Computed values

* cubic diamond (carbon), substitutional nickel dopant (Ni_C), charge 0, spin 1, about C3v symmetry, nucleus: C with 4 C at 1.52 to 1.55 Å, 3.91 Å from the atom with the most spin, mean of 6 alike: PBEsol on HSE06 geometries carbon-13 contact hyperfine coupling 12.2 MHz, dipolar part of the ¹³C hyperfine interaction, (A∥ − A_iso)/2 1.79 MHz, local spin population from Voronoi analysis 0.026 electrons
* 4H-silicon carbide (P63mc), complex of silicon on the carbon site and vanadium substituting for silicon, 4H polytype, charge 0, spin 1/2, on the quasi-cubic site of C and the quasi-cubic site of Si, about C1 symmetry, nucleus: C with 3 Si at 1.85 to 1.86 Å and 1 V at 1.99 Å, 1.99 Å from the atom with the most spin: DD-PBE0 on HSE06 geometries carbon-13 contact hyperfine coupling -11.5 MHz, dipolar part of the ¹³C hyperfine interaction, (A∥ − A_iso)/2 2.85 MHz, local spin population from Voronoi analysis 0.018 electrons
* HfZrO4 (Pc), C on O's site next to Sc on Hf's site, polar orthorhombic phase, Hf and Zr in alternate (001) planes, charge +2, spin 1/2, on the O site with 1 Hf and 2 Zr at a mean 2.11 Å, about C1 symmetry, nucleus: C with 2 O at 1.36 to 1.41 Å, 1 Zr at 2.22 Å, 1 Sc at 2.26 Å and 1 Hf at 2.66 Å, part of the defect and with the most spin: DD-PBE0 on HSE06 geometries carbon-13 contact hyperfine coupling 62.1 MHz, dipolar part of the ¹³C hyperfine interaction, (A∥ − A_iso)/2 59.8 MHz, local spin population from Voronoi analysis 0.530 electrons
* BN (F-43m), C on N's site next to Si on B's site, charge +1, spin 1/2, about C3v symmetry, nucleus: C with 3 B at 1.56 to 1.57 Å and 1 Si at 1.74 Å, part of the defect and with the most spin: hybrid DFT (HSE06) (remark: probably depends on the cell's size) carbon-13 contact hyperfine coupling 71.1 MHz, dipolar part of the ¹³C hyperfine interaction, (A∥ − A_iso)/2 28.7 MHz, local spin population from Voronoi analysis 0.259 electrons, PAW-sphere s spin population of the atom 0.015 electrons, site-projected net spin of p character (PAW sphere) 0.165 electrons